## AgGaTe2 (I-42d)
r2SCAN+D4 results
enthalpy of formation: -0.32 eV/atom
observed: formation enthalpy = -119.6 kJ/mol (298 K, EMF)